Sc10Ge3Te3 [P-62m] by r2SCAN, with independent particles -> imaginary part of the film's refractive index at 365 nm 2.12, thin-film refractive index (n) at λ = 365 nm 2.41
Ga3AlO6 [R-3] by r2SCAN, of the electrons alone, at long wavelengths -> n_max − n_min 0.025, index of refraction 1.936
Y4TeS2 [R-3m], (0001) surface by r2SCAN+rVV10 -> surface energy 1.13 J m-2
Al6Ag6Na [Immm] by r²SCAN -> average screening contribution to the Al 2p3/2 shift 0.02 eV
GaAlSb2 [P-4m2] by HSEsol -> static ε_r 12.9
Cu3Ni3Ti2 [R32] by a learned potential, quasi-harmonic to first order, on a structure that the potential relaxed and DFT didn't -> mean linear thermal expansivity at 300 K calculated with a machine-learned force field (MLFF) 11.0 ppm/°C, Grüneisen γ (300 K, ML potential) 1.70, thermal pressure coefficient at 300 K from a machine-learning potential 5.25 MPa/K, lattice thermal expansion coefficient (1/a)(da/dT) at 300 K with an ML potential 6.2 ppm/°C, α_b (300 K, MLIP) 6.2 ppm/°C, coefficient of linear thermal expansion parallel to c at 300 K (machine learning force field) 20.6 ppm/°C
SnTl3Ba2 [P3m1] by r²SCAN -> bulk modulus K 28 GPa
Be2Zr3B4 [P-62m] by r2SCAN, from the optical spectrum -> intraband plasma frequency 4.94 eV